Simulation summary

InCu₂Ga₃O₆ (space group C2/m) was studied in r²SCAN, where its volume equals 11.6 Å3/atom.
Within HSE, TaNb₃P₂N₂ (space group Cm) is found to have a volume of 13.2 Å3/atom.
MgPbBeSnTe4 (space group P2/m) was studied in GGA-PBEsol, where its volume equals 27.0 Å3/atom.
Within r²SCAN, KCdClBr₂ (space group P2₁/m) is found to have a volume of 30.9 Å3/atom.
Within LDA, Pt₂AuZn₃ (space group P4/mmm) is found to have a volume of 14.1 Å3/atom.
Within GGA-PBEsol, Ba₂Mn₂FeCoP₄ (space group C222) (pressure: 6 GPa) is found to have a volume of 16.4 Å3/atom.
Within r2SCAN+D4+SOC, Zn₃BiClI₂ (space group Pm) is found to have a volume of 32.2 Å3/atom.
Within HISS, PdPt₅Ag₂ (space group Immm) is found to have a volume of 15.4 Å3/atom.
LaGeN₂F (space group Cmcm) (uniaxial strain ∥ [100]: -0.8%) was studied in r²SCAN, where its volume equals 15.8 Å3/atom.
Within GGA-PBEsol, Zn₄OTe₃ (space group P4̄3m) is found to have a volume of 23.0 Å3/atom.
MgPb₂SnS₄ (space group P2/m) (uniaxial strain ∥ [100]: +1.2%) was studied in GGA-PBEsol, where its volume equals 23.3 Å3/atom.
BaCu (space group P6₃/mmc) was studied in LDA, where its volume equals 31.8 Å3/atom.
Within r2SCAN+D3(BJ)+SOC, Sr₂Bi₂O₇ (space group Imma) (uniaxial strain ∥ [001]: -2.4%) is found to have a volume of 14.8 Å3/atom.
SrRu₂P₂ (space group Fmmm) was studied in HSE, where its volume equals 18.1 Å3/atom.
CaHgZn₂Te₄ (space group I4̄) was studied in rev-vdW-DF2, where its volume equals 34.5 Å3/atom.
W₄Ag (space group I4/mmm) was studied in EAM (force field) (remark: doubtful: it relaxed to a cell whose proportions differ from the given one's by over 8%), where its volume equals 16.4 Å3/atom.